cubic perovskite barium metatitanate, under 8 GPa pressure; r2SCAN; effective mass of electrons 0.61 m₀; vs experiment: BaTiO3 (phase not stated) at ambient pressure: electron mass = 10 m_e (smallest effective mass, slightly oxygen-deficient)
As2S3 (P21/m), on the lattice of Sb2S3; HSE06+D3(BJ); effective mass of electrons 0.17 m₀
Al2WO6 (P-31m); r2SCAN; effective mass of electrons 1.73 m₀
fcc Rn; r²SCAN+D3(BJ); effective mass of electrons 0.32 m₀
C20H8N2S4 (P21), at 6 GPa; HSE06+D3(BJ); effective mass of electrons 4.67 m₀
Ag3PS4 (silver orthothiophosphate) (Pmn2_1), [001]–[010] shear strain: +4.5%; PBEsol; effective mass of electrons 0.20 m₀
GaAl2Sb3 (P3m1); GLLB-SC; effective mass of electrons 0.07 m₀
YLuH2O2S2 (Pm); PBEsol; effective mass of electrons 1.47 m₀
Sr2Al2O5 (Immm); r2SCAN; effective mass of electrons 0.50 m₀
Cs4Au2AsP (Amm2), -0.8% strain applied along the [100] axis; HSE06; effective mass of electrons 0.42 m₀
CsTaAs2O8 (C2/m), under biaxial strain of -0.5% in the (010) plane; HSE06; effective mass of electrons 1.04 m₀
Na2CuCl3 (I4/mmm); HSEsol; effective mass of electrons 0.37 m₀